Simulation summary

We ran SCC-DFTB (tight binding) on C [Fd-3m] (+1.2% biaxial strain in the (110) plane) and found that its energy relative to the unstrained cell is 6.983 meV/atom and its mean in-plane stress, positive in tension is 16.12 GPa.
When tetragonal Cs4TlBr5 [I4] (+0.5% biaxial strain in the (001) plane) is calculated with r²SCAN, the lattice constant a is 11.40 Å, the lattice constant c is 7.243 Å, the density is 4.008 g/cm³, the mean distance to the nearest neighbour is 3.447 Å, the shortest distance from Cs to its first shell of neighbours is 3.598 Å and the longest distance from Cs to its first shell of neighbours is 3.745 Å.
We ran r²SCAN on Mn2NiPt9 [P-3m1] (+1.6% biaxial strain in the (0001) plane) and found that its net moment is 0.91 μB/atom.
When tetragonal ScZrV2P2 [I4mm] is calculated with GGA-PBEsol, the volume is 14.9 Å³/atom.
When orthorhombic CsAuZnTe2 [Cmme] is calculated with GGA-PBEsol, the volume is 33.3 Å³/atom.
We ran r²SCAN on trigonal TaNbCSn [P-3m1] (on the lattice of VNbCSn) and found that its resistivity from phonons at 300 K (in the basal plane) is 11.53 μΩ cm, its resistivity from phonons at 300 K (along c) is 25.55 μΩ cm, its electron-phonon coupling constant λ is 0.421 and its electrons' mean free path at 300 K is 8.443 nm.
We ran MS-PBEl on rhombohedral GaAlS3 [R3c] and found that its mean electron mass is 0.22 m_e.
We ran OFR2 on tetragonal Pt2CuAu [I4/mmm] (remark: doubtful: it includes the strain energy of another functional's geometry) and found that its energy of formation is -0.01 eV/atom.
When trigonal MgZn5Se6 [P3m1] is calculated with r²SCAN, the calculated band gap is 2.01 eV.
We ran r²SCAN on sinoite (disilicon dinitride oxide) and found that its lowest optical phonon at the zone centre (negative if imaginary) is 184.4 cm⁻¹, its mean lattice thermal conductivity at 300 K is 92.35 W/(m K) and its mean lattice thermal conductivity at 300 K with a single isotope of each element is 93.97 W/(m K).
We ran PBEsol+D3(BJ) on tetragonal ordered Mg0.5Zn0.5O [P4/mmm] (+1% uniaxial strain along [110], other dimensions held) and found that its energy relative to the unstrained cell is 1.061 meV/atom and its uniaxial stress, positive in tension is 3.471 GPa.
When trigonal CaPbWO6 [P312] is calculated with r2SCAN+rVV10, the calculated band gap is 2.01 eV.
We ran HISS+SOC on monoclinic Sr2YLuAg2Se6 [Cm] and found that its calculated band gap is 1.78 eV.
When orthorhombic MnFeInGa [Pmmm] is calculated with r²SCAN, the energy of formation is 0.02 eV/atom.
When cubic TaV4W [F-43m] is calculated with r²SCAN, the volume is 14.5 Å³/atom.
We ran r²SCAN on orthorhombic Mg2IrCuN2 [Pmmm] and found that its density of states within about 0.2 eV of the Fermi level is 0.229 states/eV per atom.
When rhombohedral BeCd2ZnSe4 [R3m] is calculated with GGA-PBEsol, the elastic constant C13 is 40.83 GPa, the elastic constant C33 is 119.0 GPa, the elastic constant C44 is 17.72 GPa, the Poisson's ratio (Hill average) is 0.340, the longitudinal speed of sound in a polycrystal is 3.997 km/s and the transverse speed of sound in a polycrystal is 1.966 km/s.
We ran HSE on rhombohedral MgAl2B2O7 [R32] and found that its calculated band gap is 6.52 eV.
We ran r2SCAN+rVV10 on Sn3Ge2S10 [P-3m1] (-2.4% biaxial strain in the (0001) plane, other dimensions held) and found that its lowest optical phonon at the zone centre (negative if imaginary) is 16.86 cm⁻¹.
We ran GGA-PBEsol on tetragonal Ir3InAl2 [P4/mmm] (on the lattice of Ni3InAl2) and found that its density of states within about 0.2 eV of the Fermi level is 0.236 states/eV per atom, its Drude plasma energy (mean over directions) is 4.765 eV, its Drude plasma energy (in the basal plane) is 4.977 eV, its Drude plasma energy (along c) is 4.311 eV, its resistivity times mean free path, ρλ (mean over directions) is 19.25 10⁻¹⁶ Ω m² and its resistivity times mean free path, ρλ (in the basal plane) is 17.81 10⁻¹⁶ Ω m².
When orthorhombic Pb2CdS3 [Immm] (+4.5% biaxial strain in the (001) plane) is calculated with r²SCAN, the lowest optical phonon at the zone centre (negative if imaginary) is -91.38 cm⁻¹, the mean electronic relative permittivity is 11.29 and the long-wavelength refractive index (mean over directions) is 3.360.
We ran DFT-LDA on orthorhombic MgPbAsP [I2_12_12_1] and found that its hole mass (harmonic mean over directions) is 0.097 m_e.
When orthorhombic BeCa2O3 [Imm2] is calculated with GGA-PBEsol, the mean electron mass is 0.96 m_e.
When tetragonal Al4NP2As [P-4m2] is calculated with GGA-PBEsol, the volume is 17.8 Å³/atom.
When orthorhombic La2ScGa2 [Immm] is calculated with GGA-PBEsol, the phonon-limited resistivity at 300 K is 78.5 μΩ cm.
When orthorhombic CsRb2AgF4 [Imm2] is calculated with r²SCAN, the mean distance from Rb to its 6 nearest neighbours is 2.904 Å.
We ran PET-OMAD-S+D3(BJ) (machine-learned potential) on trigonal MgZn3S3Te [P3m1] and found that its bulk modulus is 65 GPa.
When orthorhombic VPd [Pmma] is calculated with rev-vdW-DF2, the density of states within about 0.2 eV of the Fermi level is 1.255 states/eV per atom and the mean Fermi velocity is 2.719 10⁵ m/s.
We ran HISS+SOC on PtN2 [Pa-3] and found that its calculated smallest direct gap is 3.762 eV.
When monoclinic Mg3CdHgSeTe4 [Cm] is calculated with PET-OMAD-S (machine-learned potential), the energy of formation is -0.63 eV/atom.
When Cd5OTe4 [I-4m2] is calculated with r²SCAN, the calculated band gap is 0.85 eV.
When rhombohedral GeCrTe3 [R-3] is calculated with r²SCAN (remark: doubtful: it includes the strain energy of another functional's geometry), the energy of formation is -0.31 eV/atom.